DFT results

Pca2_1 Hf0.5Zr0.5O2 (011) slab in vacuum (8 cation layers), P_s along c, interleaved Hf and Zr atomic layers, double-sided HCl adsorption, 3 per side per 37 Å² cell
functional: r²SCAN+rVV10
remark: not checked against measurements; it may have no barrier to the lower form; only metastable
mid-film polar off-centering as a proportion of bulk, measured along the bulk off-centering direction: 46 %
magnitude of the in-plane relative cation–anion displacement in the middle of the slab: 0.136 Å
out-of-plane cation displacement relative to the anions at the slab centre (towards the positive face): 0.051 Å

substrate-free film of 7 cation layers cut parallel to (0001) from a wurtzite-type GaN crystal (P63mc), 2×2 slab, positive and negative faces covered with OH⁻ and H⁺, respectively, at 3 per 35 Å² each
functional: r²SCAN+rVV10
remark: not checked against measurements
mid-film polar off-centering as a proportion of bulk, measured along the bulk off-centering direction: 101 %
magnitude of the in-plane relative cation–anion displacement in the middle of the slab: 0.000 Å
out-of-plane cation displacement relative to the anions at the slab centre (towards the positive face): 0.646 Å